Calculated properties

HSE06 gives an O vacancy near the interface of amorphous ZrO2 on amorphous Al2O3 (5.2 Å into the amorphous Al2O3 from interface 1) (remark: one site in one model; a metastable level; this method missed its lab check) a transition level above valence band of amorphous ZrO2 (+1/0) of 2.37 eV.

TASK gives missing O atom with H added, near the boundary of amorphous ZrO₂ on amorphous SiO₂ (in the amorphous ZrO₂, 0.3 Å away from interface 1) (remark: one site in one model; the passivant doesn't stay bonded at the defect; includes a wider rearrangement of the stack; the same calculation in HSE06 missed its lab check) a transition level above valence band of amorphous ZrO2 (+3/+1) of 1.92 eV.